Simulation summary

When Am₄As₃P (Pm3̄m) is calculated with HSE06 (remark: doubtful: it includes the strain energy of another functional's geometry), the energy of mixing from AmP and AmAs in the Fm-3m structure is -97.25 meV/atom.